| formula | space group | system | method | shortest Pb–O bond length, q = +2 [Å] | displacement of Pb from the lattice site in charge state +2 [Å] | shortest Pb–O bond length, q = +1 [Å] | displacement of Pb from the lattice site in charge state +1 [Å] | shortest Pb–O bond length, q = 0 [Å] | displacement of Pb from the lattice site in charge state 0 [Å] |
|---|---|---|---|---|---|---|---|---|---|
| ordered inverse spinel Zn2SnO4 | P4122 | substitutional Pb on the Zn site, Wyckoff 4c, CN = 4 (O), d_avg = 1.99 Å | HSE06 | 2.03 | 0.02 | 2.14 | 0.02 | 2.24 | 0.03 |